{"compound": "Y8Pt3AsTe4", "space_group": "R-3m, rhombohedral", "method": "r2SCAN+rVV10", "formation energy from the elements [eV atom⁻¹]": -1.48}